| Crystal | Symmetry | Functional | Magnetic moment [μB/atom] |
|---|---|---|---|
| AcPd2Ge2 | I4/mmm | DFT-PBEsol | 0.00 |
| CaPt3O6 | Cmmm, #65 | DFT (r2SCAN) | 0.00 |
| CuSnON | Pmc21, #26 | hybrid DFT (HSE06) | 0.00 |
| Ti3Ru4Si | Im-3m, #229 | DFT (r2SCAN) | 0.00 |
| Bi3In3Se8 | R-3m | r2SCAN+rVV10 | 0.00 |
| BeSnP2 | I-42d | hybrid DFT (HSE06) | 0.00 |
| K2ZnSi2O6 | C2221, #20 | DFT (r2SCAN) | 0.00 |
| ZnCN2 | R-3m, #166 | r2SCAN+rVV10 | 0.00 |